* Au₂Gd₃In₃Rh (No. 189): r2SCAN average atomic basin volume of gadolinium from Bader analysis 18.2 Å^3, average atomic basin volume of rhodium from Bader analysis 22.8 Å^3, average atomic basin volume of gold from Bader analysis 29.1 Å^3, average atomic basin volume of indium from Bader analysis 22.8 Å^3
* K₃O₃PS (No. 161): r2SCAN ratio of bulk modulus to shear modulus 2.00, compressional wave velocity 4.69 km s⁻¹, transverse sound velocity 2.57 km s⁻¹, average sound speed v_avg 2.87 km s⁻¹, Debye temperature θD 313 K, minimal lattice thermal conductivity (k_min) 0.73 W/m·K
* Ni3TiTe4 (P-43m): r2SCAN elastic shear modulus 16.9 GPa, Young modulus 44.7 GPa, Poisson's ratio 0.32, density ρ 6.52 g cm⁻³, K 41.6 GPa, universal anisotropic index 0.08
* Mg₂Sc₃Zn₂ (No. 12): r2SCAN imaginary part of the interband dielectric function at 0.5 eV 69, imaginary part of the interband dielectric function at 0.75 eV 36, imaginary part of the interband dielectric function at 1 eV 29, imaginary part of the interband dielectric function at 1.25 eV 25, imaginary part of the interband dielectric function at 1.5 eV 21, imaginary part of the interband dielectric function at 2 eV 16